Computed values

When the In8Se (100) surface (#139) (11.3 Å film) is calculated with vdW-DF3-opt2, the work function is 4.13 eV.